{"compound": "m-ZrO₂", "system": "(Ta_{Zr}–Mg_{Zr}) defect complex, charge 0, spin 1/2, about C1 symmetry, nucleus: Ta with 7 O at 1.87 to 2.29 Å, part of the defect, 4.26 Å from the atom with the most spin", "method": "PBEsol on HSE06 geometries", "remark": "transition-metal guests' couplings missed their lab check; this charge is never the stable one; the PAW potential made test molecules' isotropic parts too large; the isotropic part lacks core polarization", "isotropic part a_iso of the ¹⁸¹Ta hyperfine tensor [MHz]": -1.50}